Relaxed structures from a DFT study of a Si dangling bond (backed by two Si and one O) near the interface of HfSiO4 on Si(001)

They can include metastable forms and reference structures, such as a clean host or a free molecule. Learned potentials proposed many of the starting structures, and made any amorphous part.

A reaction's end (H4Hf19O88Si123), relaxed in HSE06:
234
Lattice="10.8885 0 0 0 10.8885 0 -1.2979 0.0441 32.6726" pbc="T T T"
O 1.203 3.936 0.102
O 3.602 6.816 0.103
O 9.256 1.425 0.167
Si 4.83 5.771 0.448
Si 0.254 5.224 0.476
Si 5.629 10.244 0.462
Si 8.115 2.497 0.642
Si 7.433 8.654 0.649
Si 10.356 0.342 0.711
Si 2.554 7.924 0.735
Si 2.282 2.885 0.77
Si 9.334 4.179 1.746
Si 6.489 1.236 1.774
Si 6.456 6.87 1.807
Si 3.851 4.15 1.917
Si 3.848 9.525 1.868
Si 9.191 9.57 1.904
Si 1.047 1.41 2.064
Si 1.109 6.729 2.074
Si 7.895 5.487 3.098
Si 5.199 2.683 3.159
Si 10.562 8.172 3.236
Si 2.476 10.882 3.242
Si 7.858 0.027 3.292
Si 10.584 2.844 3.303
Si 5.13 8.146 3.29
Si 2.512 5.428 3.395
Si 6.571 4.083 4.504
Si 3.815 1.383 4.584
Si 9.23 1.422 4.611
Si 9.197 6.813 4.575
Si 1.089 9.522 4.578
Si 6.506 9.528 4.628
Si 1.088 4.099 4.693
Si 3.829 6.825 4.707
Si 10.621 0.028 5.921
Si 5.225 5.424 5.946
Si 5.152 0.02 5.964
Si 2.452 2.706 5.987
Si 7.884 2.768 5.96
Si 10.583 5.486 5.965
Si 2.43 8.194 5.992
Si 7.87 8.164 5.97
Si 1.08 1.352 7.338
Si 6.527 1.388 7.302
Si 3.831 4.089 7.302
Si 9.246 4.111 7.337
Si 1.061 6.832 7.323
Si 6.538 6.794 7.349
Si 9.263 9.543 7.283
Si 3.796 9.556 7.345
Si 2.451 5.462 8.636
Si 7.896 10.899 8.632
Si -0.278 2.737 8.684
Si 5.181 2.742 8.667
Si 7.899 5.453 8.721
Si -0.285 8.191 8.672
Si 5.16 8.173 8.688
Si 2.434 10.898 8.715
Si 3.828 1.394 10.022
Si 9.223 1.365 10.02
Si 1.113 4.11 10.017
Si 3.777 6.811 10.037
Si 6.559 9.541 10.019
Si 6.519 4.087 10.065
Si 9.264 6.834 10.053
Si 1.071 9.517 10.057
Si 5.192 0.025 11.355
Si 7.858 2.691 11.413
Si 2.503 2.78 11.372
Si -0.242 5.469 11.383
Si 5.148 5.466 11.398
Si 2.427 8.155 11.427
Si 7.9 8.184 11.412
Si -0.312 10.888 11.367
Si 1.13 1.36 12.608
Si 9.263 4.078 12.678
Si 6.511 6.821 12.749
Si 3.855 9.545 12.693
Si 6.476 1.352 12.821
Si 3.834 4.12 12.816
Si 1.072 6.803 12.83
Si 9.244 9.55 12.791
Si -0.183 2.716 13.942
Si 2.479 0.037 13.968
Si 7.872 5.398 14.029
Si 5.184 8.234 14.119
Si 5.154 2.746 14.227
Si 2.474 5.466 14.199
Si -0.301 8.191 14.17
Si 7.821 10.843 14.17
Si 9.231 1.479 15.238
Si 1.064 4.027 15.427
Si 9.095 6.833 15.413
Si 1.172 9.617 15.368
Si 3.671 1.379 15.488
Si 3.866 6.875 15.526
Si 6.596 4.093 15.55
Si 6.519 9.488 15.673
H 9.591 0.476 16.468
Si -0.499 5.31 16.562
Si 5.627 5.889 16.694
Si 8.331 2.997 16.783
Si 2.748 8.541 16.779
Si 4.901 10.797 16.811
Si 2.01 2.419 16.884
Si 7.332 7.546 16.877
Si 0.035 10.73 17.112
O 9.352 4.215 17.212
O 0.914 1.254 17.398
O 3.854 9.65 17.502
O 0.31 6.185 17.656
O 5.353 0.823 18.1
O 8.201 2.07 18.084
H 5.248 5.514 18.078
O 2.092 8.208 18.242
O 2.377 2.99 18.351
O 7.639 7.544 18.486
Hf 0.582 7.203 19.271
O 3.151 0.662 19.608
Si 4.78 1.017 19.596
O -0.34 0.487 19.845
O 9.905 8.567 19.789
Hf 3.199 9.433 19.869
Hf 8.815 1.753 19.954
Hf 1.516 2.124 19.969
O 9.812 5.909 19.999
O -0.121 3.282 20.141
O 4.15 7.75 20.069
O 5.081 2.468 20.213
O 4.323 5.069 20.245
O 7.484 0.422 20.304
O 1.937 6.293 20.298
O 1.264 9.256 20.281
O 8.325 3.669 20.439
Hf 8.241 7.307 20.358
Si -0.238 9.864 20.484
O 5.19 10.555 20.465
Si 9.716 4.416 20.712
Si 3.504 6.396 20.717
Si 4.238 3.64 20.997
O 2.7 3.191 21.08
O 7.582 9.006 21.263
Si 6.609 10.38 21.437
O 7.047 6.247 21.661
O 1.381 0.972 21.876
O 3.154 9.776 22.037
O -0.61 9.921 22.049
O 9.315 1.673 22.101
O 9.955 4.756 22.286
O 3.605 6.607 22.295
O 9.278 7.379 22.35
O 4.898 3.893 22.489
O 5.725 9.26 22.602
Si 2.654 0.309 22.7
O 6.909 0.573 22.658
O 3.818 1.364 22.923
Si 8.009 1.677 23.122
Si 9.65 6.053 23.216
Hf 7.334 8.02 23.187
Hf -0.191 0.409 23.301
Hf 6.55 5.053 23.322
Hf 4.12 8.209 23.324
O 7.324 3.115 23.364
O 5.726 6.977 23.885
O 2.077 7.998 24.029
O 8.244 5.907 24.051
O 1.835 10.907 24.082
Hf 4.563 2.696 24.192
O 0.034 6.199 24.176
O 8.901 1.005 24.346
O 7.845 9.139 24.662
Si 1.328 6.829 24.885
O -0.244 10.043 24.945
O 5.662 1.327 25.021
O 5.619 4.394 25.162
O 2.419 5.675 25.228
O 3.953 9.22 25.176
O 3.007 3.135 25.325
Hf 1.727 9.447 25.714
Hf 8.853 10.328 25.794
Si 2.521 4.397 26.214
O 0.943 7.697 26.193
Si 5.901 1.109 26.579
Si 4.507 9.285 26.701
O 7.434 0.68 26.918
O 1.071 4.269 26.946
O -1.071 1.18 26.966
O 5.627 8.177 27.074
O 5.047 10.746 27.079
Hf 5.708 4.432 27.208
O 1.19 10.65 27.201
O 5.631 2.505 27.306
O 3.588 4.615 27.447
O 8.976 9.188 27.412
O 3.144 9.123 27.536
O 7.624 4.721 27.74
Si 0.197 0.778 27.827
O 1.118 2.013 28.413
O 5.18 6.146 28.646
Si 5.784 7.656 28.625
Hf 8.399 1.096 28.679
Hf 0.592 4.093 28.787
O 9.562 3.209 28.887
Si 8.466 8.896 28.907
Si 8.64 4.596 28.988
O 7.369 7.694 28.992
O 3.523 0.843 29.085
O -0.928 5.604 29.071
O -0.596 0.299 29.19
O 7.84 10.269 29.475
Si 2.295 1.693 29.592
O 5.251 3.815 29.564
O 4.89 8.561 29.597
Hf 3.677 5.039 29.711
O 1.609 5.711 29.653
Hf 3.34 9.779 29.686
O 7.173 2.078 29.787
O -1.098 8.503 29.829
O 2.399 3.306 29.896
O 1.603 8.783 29.937
O 7.722 4.551 30.331
Si 6.551 3.399 30.437
Hf 0.164 7.01 30.409
O 1.562 0.669 30.622
Hf 0.181 10.097 30.75
O 3.966 5.384 31.601
O 3.847 10.258 31.587
O -0.944 6.09 31.743
O 6.131 3.186 31.974
H 6.564 8.296 31.955
O 0.411 8.415 32.067
O -1.039 10.776 32.076
H 1.679 2.228 32.345
